Calculated properties

LaIrSiP [P4/nmm], Co substituting for Ir, 1 in 8 by optB88-vdW → density of states within about 0.4 eV of the Fermi energy 0.394 states/eV per atom